At the DD-RSH-CAM level, ZrCaGeO5 (P-1, no. 2) shows a theoretical E_gap of 7.41 eV.
At the HSEsol level, TaGe2 (P6222) (+1.5% shear strain between [0001] and [1-100]) shows a theoretical E_gap of 0.00 eV. Measurements on unstrained TaGe2 (C40, P6222) find a band gap of 0 eV (a metal, no gap).
According to hybrid DFT (HSE06), PtSe (P4_2/mmc, no. 131) has a theoretical E_gap of 0.92 eV.
At the DFT (r2SCAN) level, Li2CuAs (F-43m) (remark: doubtful: two programs disagree under PBEsol) shows a theoretical E_gap of 1.04 eV.
According to hybrid DFT (HSE06), Al2GaInP4 (Cm, no. 8) (-4.5% (001) biaxial strain, out-of-plane dimension fixed) has a theoretical E_gap of 1.78 eV.
According to HSE12, PtIrWV (Pmmm, no. 47) (cell parameters taken from VWIrNi) has a theoretical E_gap of 0.00 eV.
According to B3PW91, LaBrI2 (Cmcm, no. 63) (under biaxial strain of -1.5% in the (010) plane) has a theoretical E_gap of 3.58 eV.
At the HSE12s level, Ni2Ti2GeSi (R3m, no. 160) shows a theoretical E_gap of 0.64 eV.
At the hybrid DFT (HSE06) level, Pt3Cu (I4/mmm) (on the lattice of Co3Cu) shows a theoretical E_gap of 0.00 eV.
According to r²SCAN0, BaCaBO3F (P-6) has a theoretical E_gap of 5.93 eV.
According to DFT-LDA, Ag3Au (I4/mmm, no. 139) (-3% (001) biaxial strain, out-of-plane dimension fixed) has a theoretical E_gap of 0.00 eV.
At the hybrid DFT (HSE06) level, InHf4C2As (P-6m2, no. 187) shows a theoretical E_gap of 0.00 eV.
At the DFT (r2SCAN) level, Al2MgO4 spinel (Fd-3m, no. 227) (uniaxial strain ∥ [110]: -1%) shows a theoretical E_gap of 6.20 eV.
According to rMS-RPBEl, Ti3Li (P4/mmm) has a theoretical E_gap of 0.00 eV.
According to hybrid DFT (HSE06), In2O3 (R3m) has a theoretical E_gap of 2.03 eV. Experiment gives In2O3 (Ia-3) a band gap of 2.7 eV (300 K, indirect).
According to DFT (PBEsol), CdPt5 (P4/mmm, no. 123) has a theoretical E_gap of 0.00 eV.
At the DD-RSH-CAM level, AlIn3P3As (Amm2, no. 38) (under biaxial strain of -1.2% in the (010) plane) shows a theoretical E_gap of 1.76 eV.
At the optB86b-vdW+U level, MgCdZnS3 (P1) (on the lattice of MgCdZnSe3) shows a theoretical E_gap of 1.71 eV.
At the revPBE0 level, Zn3HgCd2S6 (P3m1, no. 156) shows a theoretical E_gap of 2.65 eV.
According to DFT (PBEsol), Hf4Te3Se (C2) has a theoretical E_gap of 0.00 eV.
According to HSE12s, PdAg (P4/mmm, no. 123) ((3,3) superlattice) has a theoretical E_gap of 0.00 eV.
According to evGW0@r²SCAN, Ba2YAsO6 (Fm-3m) (on the lattice of Ba2ScAsO6) has a theoretical E_gap of 6.49 eV.
According to HSE12s, Hf2NbSe6 (R-3) has a theoretical E_gap of 0.00 eV.
At the hybrid DFT (HSE06) level, BeHg4S4Se (R3m, no. 160) shows a theoretical E_gap of 0.79 eV.